Calculations on SrMnC (space group P4/nmm) with r2SCAN+rVV10 yield an atomic volume of 18.2 Å³/atom.
With r2SCAN+U, we obtain for Sr12Co10O27 (space group P1) an atomic volume of 13.3 Å³/atom.